DFT results

| compound | space group | method | unit cell dimension a [Å] | c [Å] | mass density [g/cm3] | mean distance to the closest neighbouring atom [Å] |
|---|---|---|---|---|---|---|
| SnGeSi₄ | P3m1 | r²SCAN | 4.001 | 19.72 | 3.689 | 2.410 |